Simulation summary

- Mn3NaO6 (010) surface (C2/m), 4.2 Å film: HSE06 E_vac − E_VBM 6.55 eV
- AlCuMnPt (110) surface (F-43m), 6.4 Å film: SevenNet-0 (machine-learned potential) surface energy σ 1.27 J/m2
- CuAsSe2 (Pna21), (100) surface, 11.4 Å film: r²SCAN (remark: doubtful: the cell's symmetry or starting geometry may have kept it from a lower structure) E_vac − E_VBM 4.79 eV
- Cu2InGaSe2Te2 (C2): HSE06 computed electronic band gap 1.01 eV
- Au3Si2Sr (P-1), substitutional gallium impurity at the silicon site (Ga_Si) (6-fold site), 1 in 8: GGA-PBEsol ΔE_sub -0.22 eV
- NZnZr2 (100) surface (Cmcm), 4.9 Å film: r2SCAN+SOC surface energy σ 2.12 J/m2
- Au2K2Te4Th (100) surface (C2/m), 8.1 Å film: HSEsol E_vac − E_VBM 4.74 eV
- CuLaO3 (P21/c): HISS computed electronic band gap 3.42 eV